Calculated properties

Q: What does r2SCAN give for Mo3WSe8 (space group P-6m2)?
A: The harmonic mean of the directional hole effective masses is 1.006 m_e.

Q: What does PBEsol give for Na6AsPS8 (space group Pm) (remark: doubtful)?
A: The harmonic mean of the directional hole effective masses is 3.990 m_e.

Task: estimate the r2SCAN result for Mg4SiGe3P2As6 (space group P1) ([001] axis strained uniaxially by -1.5%).
Answer: harmonic mean of the directional hole effective masses 0.259 m_e, total energy per atom referenced to zero strain 1.319 meV atom⁻¹ and uniaxial tensile stress (negative in compression) -1.180 GPa

Task: estimate the r2SCAN-L result for InK2CsBr4 (space group I4/mmm).
Answer: harmonic mean of the directional hole effective masses 0.535 m_e